Calculated properties

At the UppASD level, rhombohedral double perovskite lanthanum nickel manganese oxide shows a Curie temperature T_C from atomistic spin MC of 406 K. As measured, La2NiMnO6 (double perovskite) has a Curie temperature of 275 K.